Computed values

When the aqueous conversion of [TiF(OH)3(H2O)2]⁻ (distorted octahedral, doublet) to [TiF(OH)3(H2O)]⁻ (trigonal bipyramidal, doublet) (balanced by liquid water) is calculated with r2SCAN-D4/SMD//B3LYP-D4 with no outer waters (remark: not checked against measurements), the ΔG⦵ at 25 °C is 1.5 kJ mol⁻¹.
When the reaction Al-O + NH3 → Al-NH2 + H-O of one molecule with one Al-O bond in Al2SiO5 in non-crystalline form (reaction at one typical 1.8 Å bond, where the attacked Al has 4 O ligands and the departing O binds 1 Si and 2 Al at 92° and 138° to that bond) is calculated with r2SCAN on r2SCAN+rVV10 geometries (remark: barely checked against measurements; a learned potential made the glass; other bonds change too; probably about 0.2 eV too low, to judge by coupled cluster on molecules; the search is unsure in glasses with a metal), the ETS (vs. free gas + empty glass) is 3.00 eV and the energy barrier relative to the most stable pre-reaction complex at the bond is 2.85 eV.
We ran RPBE on r2SCAN geometries on Os migration by the vacancy mechanism in ScAl (space group Pm-3m) (on Al's site, paired with a vacancy of Al, rich limits set by the pure elements or spontaneous vacancies, ignoring other compounds) (remark: the same calculation in r2SCAN missed its lab check; diffusion in real samples may be far faster) and found that its activation energy for diffusion including vacancy formation in the scandium-rich limit is 2.88 eV and its activation energy for diffusion including vacancy formation in the aluminum-rich limit is 3.74 eV.
We ran HSE06 on r2SCAN+rVV10 geometries on HfS2(P-3m1):N_S 5.56%, 1.7×10²¹ cm⁻³ (layered bulk crystal, periodic neutral dopants, pristine r2SCAN+rVV10 cell, no SOC) (remark: not checked against measurements) and found that its hole Fermi energy (Ev − EF) with the acceptors replaced by host atoms and their holes compensated by jellium is 0.302 eV.
When an O atom (neighbours Ga at 1.82 Å (which has 4 O), Ga at 1.86 Å (4 O), In at 2.18 Å (5 O)) in amorphous In-Ga-Zn oxide (In:Ga:Zn = 1:2:1) (defect-free, quenched sample 5) is calculated with HSE06 ΔSCF on r2SCAN geometries (remark: not checked against measurements; a learned potential made the glass), the O 1s core-level binding energy shift relative to the O average in the defect-free film is 0.48 eV.
We ran RPBE//rev-vdW-DF2 on the CH4 adsorbate on the IrAl(110) slab with mixed Al–Ir termination and a pre-existing adlayer of 7.8 CH3 units per nm² (supercell area of 1.02 nm²) (remark: the same calculation in rev-vdW-DF2 missed its lab check on clean surfaces) and found that its adsorption energy (negative values indicate binding) is 0.04 eV and its change in adsorption energy relative to the clean surface (positive = weaker binding) is -0.01 eV.
We ran detailed balance with unit sticking on r2SCAN+rVV10//rev-vdW-DF2 on CH3CH2NH2 on Co/Si-terminated CoSi2(110) (remark: the same calculation in rev-vdW-DF2 missed its lab check on binding energies) and found that its lg(k_des/s⁻¹) at T = 200 °C is 3.4, its lg(k_des/s⁻¹) at T = 300 °C is 5.7 and its lg(k_des/s⁻¹) at T = 400 °C is 7.3.
We ran HSE06 on r2SCAN+rVV10 geometries on wurtzite GaN co-doped with Ca (16.7% of cation sites) and Ti (16.7% of cation sites) ((0001) film with εxx = εyy = +2% in the film plane, one Ga32Ca8Ti8N48 SQS supercell, all dipoles reversed together via the layered hexagonal structure) and found that its calculated energy gap (at the transition state) is 2.07 eV.
When the aqueous cleavage of the Sn-O bond of Sn(CH3)2(OH)-OSn(OH)2CH3 (a cluster model of a tin-oxo resist) by HF2⁻ (3 further explicit waters, etchant at 1 mol/L, a path on which the metal first binds the new group) is calculated with ωB97M-V/SMD//B3LYP-D4 (remark: this method missed its lab check; no saddle was found, so a constrained structure stands in for it; includes the metal's uptake of water; the metal may hold too few waters; forms with a further bridge, which can be much lower, were left out), the G_rel(TS2) at 25 °C (Sn–F bond making, isolated reactants = 0) is -5.6 kJ mol⁻¹ and the Gibbs free energy of the fourth transition state (Sn-O bond cleavage) relative to the separated reactants at 25 °C is -8.3 kJ mol⁻¹.
When an N vacancy near the interface of SiO2 on Si3N4 (1.1 Å into the amorphous SiO2 from interface 1, at a site bonded to 3 Si, Fermi level at the VBM of amorphous Si3N4, against N2 molecules) is calculated with r2SCAN (remark: one site in one model; the defect moves or rebonds away from this site; its rebonding leaves an atom further out short of a bond; not converged with the cell's size; not checked against measurements), the E^f (q = 0) is 2.69 eV.
We ran r2SCAN with HSE06 band edges on S on O's site in PbZrO3 (space group Pbam) (on the 4f site with 2 Zr neighbours at a mean 2.05 Å, in the growth that favours it most, with chemical potentials relative to the elements of -0.92 eV for S and -2.09 eV for O) (remark: a lower state may be missing; not checked against measurements) and found that its E_form at the VBM (q = -2) is 9.48 eV and its formation energy with the Fermi level at midgap is 2.05 eV.
When gaseous MoF5(hmds) (name: (bis(trimethylsilyl)amido)pentafluoromolybdenum) is calculated with ωB97M-V//ωB97X-D3(BJ), the anion relaxation energy (E_relaxed − E_neutral geometry) is -0.61 eV.
We ran r2SCAN on HSE06 geometries on the Ga-S pair (Ga_{Ge}–S_{Ge}) in diamond-cubic Ge (space group Fd-3m, no. 227) (q = 0, S = 1/2, nearly C_3v, lattice parameters fixed at experimental values) (remark: the cell is far too small for this state; sensitive to the k-mesh) and found that its summed spin population Σρ(Ga) is 0.01 electrons, its summed spin population Σρ(Ge) is 0.93 electrons and its summed spin population Σρ(S) is 0.06 electrons.
We ran r2SCAN on PBEsol geometries on structurally amorphous Ru50Zr50 (rapidly cooled from the liquid state) (remark: a learned potential made the glass) and found that its DOS at EF is 0.74 states/(eV atom).
When the etch step (*O)3SiF + PF5(g) → (*O)2SiF2 + *OPF4 (PF5 breaking the Si-O back bond) on amorphous SiO2 surface with a coverage of 4.1 OH/nm² (cleavage of the 1.60 Å bond of the Si initially coordinated by F at 1.58 Å and O at 1.60, 1.61 and 1.63 Å, cell area 1.45 nm²) is calculated with r2SCAN+rVV10 (remark: one patch of a glass that a learned potential made; one site of one small amorphous model; the reference surface relaxed to a lower form; the surface is metastable, as it has a lower form), the slab valence band maximum (VBM) including surface states, relative to vacuum, before reaction is -8.31 eV, the E_LUMO (slab, before reaction, vs. vacuum) is -2.08 eV and the change in outward dipole moment per cell from the initial surface to the transition state is -0.09 e Å.
When a shorted capacitor of polar (Pca21) Hf0.5Zr0.5O2 (001) between O-ended IrO2(100) electrodes (8 cation planes thick, ordered alloy, rutile IrO2 strained to fit the film, abrupt single-domain model, polarization counted from cubic fluorite, with 1/2 O added for each outermost cation at its top interface, polarized toward the top interface, reached by spontaneous reversal from the opposite polarity) is calculated with LDA on r2SCAN+rVV10 geometries (remark: not checked against measurements; the reference film became distorted at an interface; includes any change in the interface's reconstruction), the energy change from the stoichiometric interface (relative to O2 at 0 K, uncorrected, with the stoichiometric capacitor polarized the opposite way) is -0.69 eV per O added.
When the reaction Ge-Se + HF → Ge-F + H-Se of one molecule with one Ge-Se bond in GeSe2 in non-crystalline form (avg. over 3 typical bond sites) is calculated with PBE0-D3(BJ) on r2SCAN+rVV10 geometries (remark: barely checked against measurements; a learned potential made the glass; probably about 0.2 eV too low, to judge by coupled cluster on molecules; a higher saddle may lie on the way), the energy barrier relative to the most stable pre-reaction complex at the bond is 1.45 eV.
When an O atom (bonded to 1 In, 1 Ga and 1 Zn; 2.70 Å from the defect) at an O vacancy holding one H (charge -1; as H on metal; the missing O was bonded to 2 In and 1 Ga; nearest metals In at 1.6 Å, Ga at 2.4 Å, In at 2.4 Å, Ga at 2.8 Å and Zn at 3.1 Å) in amorphous In-Ga-Zn oxide (In:Ga:Zn = 2:3:1) is calculated with LAK on r2SCAN geometries (remark: such values missed their lab check; a learned potential made the glass; metals trap two of the electrons, and in HSE06 such forms are almost never as stable as charge +1), the oxygen-17 quadrupolar coupling C_Q is 4.90 MHz.
When the reaction O-H* + (O)2SiCl2* → (O)3SiCl* + HCl (later ligand exchange; following O-H* + SiCl4 → O-SiCl3* + HCl and then O-H* + O-SiCl3* → (O)2SiCl2* + HCl; the grafted Si is bonded to two O of the surface) on hydroxylated α-Al2O3(0001) surface bearing 15.3 bridging OH per nm² (cell area 1.37 nm²) is calculated with r2SCAN+rVV10 (remark: this method missed its lab check on barriers), the activation energy is 0.42 eV, the reverse barrier from the adsorbed products is 0.23 eV and the overall energy barrier including desorption (largest rise from any state to a subsequent one) is 0.67 eV.
When a 6-layer stack of MoS2 in AbA BcB CaC BcB CaC BcB stacking (sites lettered from the bottom, anions in capitals) is calculated with HSE06 on r2SCAN+rVV10 geometries (remark: not checked against measurements), the average electrostatic potential at the atoms of layer 2 relative to those of layer 1 (layers numbered from the bottom) is -42.8 mV, the average electrostatic potential at the atoms of layer 3 relative to those of layer 2 (layers numbered from the bottom) is -50.0 mV, the average electrostatic potential at the atoms of layer 4 relative to those of layer 3 (layers numbered from the bottom) is 49.9 mV, the average electrostatic potential at the atoms of layer 5 relative to those of layer 4 (layers numbered from the bottom) is -49.9 mV and the average electrostatic potential at the atoms of layer 6 relative to those of layer 5 (layers numbered from the bottom) is 41.8 mV.
We ran TASK on a Ge dangling bond (backed by two Si and one Ge) with added OH near the interface of SiO2 on relaxed Si0.5Ge0.5(001) (in the Si0.5Ge0.5, 0.5 Å away from interface 2) (remark: one site in one model; a metastable level in HSE06; a lower structure may be missing; the passivant doesn't stay bonded at the defect; the defect moves or rebonds away from this site; its rebonding leaves an atom further out short of a bond; its depth differs with its charge; the same calculation in HSE06 missed its lab check) and found that its (-1/-2) charge transition level above the VBM of Si0.5Ge0.5 is 0.68 eV.
When an Ir interstitial (Ir_{i}) in monoclinic HfO2 (charge +2, spin 1/2, about Ci symmetry, nucleus: O with 1 Ir at 2.01 Å and 3 Hf at 2.13 to 2.23 Å, 2.01 Å from the atom with the most spin, mean of 2 alike) is calculated with r2SCAN on HSE06 geometries, the eQV_zz/h at the ¹⁷O nucleus is -4.97 MHz and the Voronoi atomic spin population ρ is 0.019 electrons.
We ran RPBE//rev-vdW-DF2 on the dissociation of adsorbed BH3 to adsorbed BH2 and H on Mo(110) with 2.3 preadsorbed acetylacetonate ligands per nm² (1.75 nm² cell, acac: acetylacetonate) (remark: the layer has a lower arrangement that the search missed; the barrier may be too high, as the path starts above the reactants' lowest state; the clean surface's cell may differ in width) and found that its ΔΔE_TS (covered − clean, each vs. gas phase) is 0.33 eV.
We ran PBEsol ΔSCF on r2SCAN geometries on the Al-P pair (Al_{Si}–P_{C}) in 4H-SiC (4H polytype, charge 0, on the C site with 4 Si at 1.89 Å and the Si site with 4 C at 1.88 to 1.89 Å, atom: C with 3 Si at 1.85 Å and 1 Al at 1.94 Å, 1.9 Å from the defect) (remark: such values missed their lab check) and found that its C 1s BE shift referenced to the same crystallographic site in the pristine host is -0.63 eV and its C 1s XPS chemical shift vs. the mean of all carbon sites in the defect-free crystal is -0.66 eV.
We ran TASK on r2SCAN+rVV10 geometries on 2H-phase WSe2 (P63/mmc) with 2.08% P-for-Se substitution (dopant concentration 6.7×10²⁰ cm⁻³) (layered bulk crystal, periodic neutral dopants, pristine r2SCAN+rVV10 cell, no SOC) (remark: the same calculation in HSE06 missed its lab check) and found that its calculated dopant-induced band-gap change ΔEg between host-derived band edges is -0.099 eV.
When the gas-phase protolysis Sn(CH3)(NH2)3 + NH3 → Sn(NH2)4 + CH4 is calculated with PW6B95-D3(BJ)//ωB97X-D3(BJ), the molar reaction enthalpy ΔrH at T = 298 K is -24.4 kJ mol⁻¹.
We ran PBEsol on r2SCAN+rVV10 geometries on a shorted capacitor of wurtzite Al0.67Sc0.33N (0001) between Mo(110) electrodes (8 cation planes thick, ordered alloy with zigzag chains of the rarer cation, bcc Mo strained to fit the film, abrupt single-domain model, with Nb in place of the metal of the electrode's first plane at its top interface, polarized toward the top interface) (remark: the same calculation in HSE06 missed its lab check) and found that its EC − EF at the interface that the polarisation points away from is 0.82 eV, its EC − EF at the interface that the polarisation points towards is 1.10 eV, its hole barrier Φh at the interface with negative bound polarization charge is 2.04 eV and its p-type SBH (polarization into the interface) is 1.75 eV.
We ran HSE06 ΔSCF on r2SCAN+rVV10 geometries on a surface Si atom (bonded to 3 N, and to Cl of the adsorbate; 0.4 Å above the adsorbate-free surface's top heavy atom) beside reacted HCl (split into Cl (on Si) and H (on N)) on bare β-Si3N4(10-10) (coverage 0.76 per nm²) (remark: its lab check passed, but had no case like this; other products may be lower) and found that its Si 2p3/2 BE (vs. E_vac of the adsorbate-free surface, one-point calibration to experiment) is 108.16 eV and its XPS chemical shift of Si 2p3/2 from the substrate component is 0.72 eV.
When the dissociation step *CH3OH → *CH3 + *OH on the (100) facet of Rh is calculated with optB88-vdW//rev-vdW-DF2 (remark: not checked against measurements), the ΔEr (each adsorbed species calculated separately) is -0.52 eV.
When an In atom (with a share of the trapped electrons; neighbours O at 2.18, 2.22, 2.24 and 2.34 Å; nearest metal In at 2.88 Å; 2.0 Å from the defect) at an O vacancy holding one H (charge -1; as H on metal; the missing O was bonded to 3 In and 1 Zn; nearest metals Zn at 1.7 Å, In at 1.9 Å, In at 2.0 Å, In at 2.4 Å and Ga at 3.7 Å) in amorphous phase of In-Ga-Zn-O with 2:1:1 cation stoichiometry is calculated with HSE06 ΔSCF on r2SCAN geometries (remark: not checked against measurements; a learned potential made the glass; it may ionize in a larger cell; metals trap two of the electrons, and in HSE06 such forms are almost never as stable as charge +1; without the cell's charged background, about 0.2 eV higher per unit of positive charge), the In 3d core-level binding energy shift relative to the In average in the defect-free film is -0.79 eV.
When a shorted capacitor of tetragonal (P4mm) BaTiO3 (001) between Pt(001) electrodes (17 cation planes thick, ending in BaO, fcc Pt strained to fit the film, abrupt single-domain model, with La in place of all the outermost cations at its top interface, polarized away from the top interface) is calculated with LDA on r2SCAN+rVV10 geometries (remark: the same calculation in HSE06 missed its lab check), the EC − EF at the interface that the polarisation points away from is 0.79 eV, the EC − EF at the interface that the polarisation points towards is 0.93 eV, the hole barrier Φh at the interface with negative bound polarization charge is 0.99 eV and the p-type SBH (polarization into the interface) is 0.85 eV.
When H_i defect in amorphous In-Zn oxide, cation ratio In:Zn = 2:1 (structure 6, 168 atoms per cell, EF = EC, μ = ½E(H2)) is calculated with HSE06 (relaxed in HSE06) (remark: a learned potential made the glass; the activation energy is too high, to judge by measurements; the highest saddle's energy is only estimated; corrected for the glass's own relaxation), the E_f + Em (lowest formation energy, long-range migration barrier), q = +1 is -0.25 eV.